DD-PBE0 on HSE06 geometries gives an Os dopant on a Ge site in rutile GeO2 (charge +1, spin 3/2, about D2h symmetry, nucleus: Ge with 6 O at 1.87 to 1.95 Å, 3.48 Å from the atom with the most spin, mean of 4 alike) (remark: the ground state is unsure) a quadrupole coupling eQVzz/h of ⁷³Ge of 19.6 MHz and a net spin on the atom (in its Voronoi cell) of 0.003 electrons.

RPBE on r2SCAN geometries predicts that Ni migration by the vacancy mechanism in Mo3Al (Pm-3n) (on Mo's site, paired with a vacancy of Mo) (remark: not checked against measurements; an upper bound; activation energies built on it missed their lab check) has a migration barrier (along [010]) of 2.75 eV, a upper bound on the migration barrier (in all three dimensions) of 2.93 eV and a top of the highest hop in which the guest moves (above the lowest guest-vacancy pair) of 1.77 eV.